Computed values

rock salt TiC (Fm-3m), carbon vacancy diffusion, path: the easiest by r2SCAN on a learned potential's paths -> migration barrier 4.34 eV
ZnO, migration of the arsenic interstitial, charge state +3 by r2SCAN (remark: In r2SCAN a form with the displaced host atom further from the guest, or the host further rearranged, lies up to 0.4 eV below the lowest compact form; this method missed its lab check) -> migration barrier (within the (0 0 1) plane) 0.90 eV
corundum Al2O3, migration of the beryllium interstitial, charge state +2 by RPA+ on HSE06's orbitals (remark: this method missed its lab check) -> migration barrier (in all three dimensions) 1.85 eV
monoclinic HfO2, migration of the molybdenum interstitial, charge state +2, unpaired electrons: 2 by r2SCAN -> migration barrier (along [1 0 1]) 2.84 eV, upper bound on the migration barrier (in all three dimensions) 2.98 eV